Crystal, System, Method, Remark, Thermochemical threshold E_th(0 K) [eV]
the gas-phase ion-pair formation e⁻ + IrO4 → IrO3⁺ + O⁻ + e⁻, -, B2GP-PLYP-D3(BJ)//ωB97X-D3(BJ), not checked against measurements, 11.67
the gas-phase dissociative ionization e⁻ + Zr(SiH3)(OMe)3 → Zr(SiH3)(OMe)2 + OCH3⁺ (rearranged) + 2 e⁻, -, ωB97M-V//ωB97X-D3(BJ), not checked against measurements, 12.27
gas-phase dissociative electron attachment e⁻ + RhMe(CO)2 → RhMe(CO)⁻ + CO, -, B2GP-PLYP-D3(BJ)//ωB97X-D3(BJ), not checked against measurements, 0.11
gas-phase ion-pair formation e⁻ + LaHEt2 → LaHEt⁺ + C2H5⁻ + e⁻, -, ωB97M-V//ωB97X-D3(BJ), not checked against measurements, 8.00
gas-phase dissociative electron attachment e⁻ + RuMeF → RuMe⁻ + F, -, r2SCAN-D4//ωB97X-D3(BJ), not checked against measurements, 3.93
gas-phase dissociative electron attachment e⁻ + Mo(NCMe) → Mo⁻ + MeCN, NCMe: acetonitrile, CCSD(T)//ωB97X-D3(BJ), not checked against measurements, -0.10
gas-phase dissociative ionization e⁻ + AlCl(OiPr) → AlCl + OiPr⁺ (rearranged) + 2 e⁻, -, PBE0-D3(BJ)//ωB97X-D3(BJ), not checked against measurements, 8.49
"dissociative electron ionisation of isolated Rh(N2) (products: Rh, N2⁺, 2 e⁻)", -, ωB97M-V//ωB97X-D3(BJ), "not checked against measurements; unsure, as CCSD(T) disagrees; a ground state's spin is unsure; an atom's spin-orbit lowering may be too small", 16.92
gas-phase dissociative ionization e⁻ + Me2S → SMe + CH3⁺ + 2 e⁻, parent molecule: dimethyl sulfide, PBE0-D3(BJ)//ωB97X-D3(BJ), not checked against measurements, 13.03
electron-attachment-induced fragmentation of vapor-phase AsH2I into AsHI⁻ and neutral H, -, r2SCAN-D4//ωB97X-D3(BJ), not checked against measurements, 1.22
dissociative electron attachment to gas-phase GeBr3 yielding Br⁻ and GeBr2, -, r2SCAN-D4//ωB97X-D3(BJ), not checked against measurements, -1.62
gas-phase dissociative electron attachment e⁻ + SbMe2(NHMe) → SbMe(NHMe)⁻ + CH3, -, PBE0-D3(BJ)//ωB97X-D3(BJ), not checked against measurements, 1.59
dissociative electron attachment to gas-phase TaCl4Br yielding Cl⁻ and TaCl3Br, -, ωB97M-V//ωB97X-D3(BJ), not checked against measurements, -0.09
the gas-phase dissociative ionization e⁻ + AgCl(N2) → AgCl⁺ + N2 + 2 e⁻, -, r2SCAN-D4//ωB97X-D3(BJ), not checked against measurements, 10.65
gas-phase dissociative electron attachment e⁻ + WO2(OiPr)2 → WO(OiPr)2 + O⁻, -, PBE0-D3(BJ)//ωB97X-D3(BJ), not checked against measurements, 5.59
H⁻ + CHI⁺ ion-pair channel of gas-phase CH2I under electron impact, -, r2SCAN-D4//ωB97X-D3(BJ), not checked against measurements, 12.34